Simulation summary

We ran r2SCAN+rVV10 with HSE06 band edges on a Mg$_{2}$Si(110) (Fm$\bar{3}$m)/CuGaS$_{2}$(110) (I$\bar{4}$2d) heterostructure and found that its valence-band edge of the film above that of the substrate is 1.15 eV and its conduction-band edge of the film above that of the substrate is -0.497 eV.

When Ti3Pt on amorphous Al2O3 is calculated with r2SCAN with HSE06 band edges (remark: a learned potential made the glass; doubtful), the p-type SBH is 4.56 eV.

When ZrB$_{2}$(0001) (P6/mmm) on top of InP(111)B (F$\bar{4}$3m) is calculated with r2SCAN+rVV10 (remark: this method failed a lab check: work of separation), the ideal work of separation (W$_{sep}$) is 3.72 J/m2.

We ran r2SCAN+rVV10 on 1L-PbFI/1L-GaSe and found that its interface binding energy is 10.6 meV/Å^2, its interfacial distance is 3.70 Å and its interface dipole is -0.105 eV.

We ran r2SCAN on the Cr$_{3}$Ir/Al$_{2}$O$_{3}$ interface (remark: a learned potential made the glass) and found that its metal work function after separation from the dielectric is 4.29 eV and its unrelaxed work of separation is 2.38 J/m2.

We ran r2SCAN+rVV10 on Cr$_{3}$C(010) (Pnma) on top of WC(11$\bar{2}$0) (P$\bar{6}$m2) and found that its ideal work of separation (W$_{sep}$) is 6.06 J/m2, its closest atomic contact across the interface is 1.93 Å and its work function difference (film minus the substrate) is -0.145 eV.

When the MoRu/ZrO$_{2}$ interface is calculated with r2SCAN (remark: a learned potential made the glass; this method failed a lab check: effective work function on HfO₂), the effective workfunction Φ$_{eff}$ is 4.16 eV.

We ran r2SCAN+rVV10 on BN(100) (F$\bar{4}$3m) on top of Si(100) (Fd$\bar{3}$m) and found that its ideal work of separation (W$_{sep}$) is 3.06 J/m2, its closest atomic contact across the interface is 1.74 Å and its interface dipole is 1.71 eV.

We ran r2SCAN+rVV10 with HSE06 band edges on a Li$_{2}$O(111) (Fm$\bar{3}$m)/InP(111)A (F$\bar{4}$3m) heterostructure, fit 2 and found that its valence-band edge of the film above that of the substrate is -1.71 eV and its conduction-band edge of the film above that of the substrate is 3.57 eV.

We ran r2SCAN+rVV10 on ZrMo$_{2}$(100) (Fd$\bar{3}$m) on top of Ag$_{2}$BaS$_{2}$(0001) (P$\bar{3}$m1) and found that its closest atomic contact across the interface is 2.42 Å and its interface dipole is 0.00733 eV.

We ran a dielectric-dependent hybrid + spin-orbit coupling on the SrSnO$_{3}$/LaScO$_{3}$ interface, (001) orientation, at the in-plane lattice constant of CaZr$_{0.5}$Sn$_{0.5}$O$_{3}$ (remark: this method failed a lab check: barrier for electrons) and found that its conduction-band edge of the second layer above that of the first layer is 2.37 eV.

When a ZnWO$_{4}$(010) (P2/c)/SnO$_{2}$(100) (P4$_{2}$/mnm) heterostructure, fit 2 is calculated with r2SCAN+rVV10 with HSE06 band edges, the valence-band edge of the film above that of the substrate is -0.0681 eV and the conduction-band edge of the film above that of the substrate is 1.43 eV.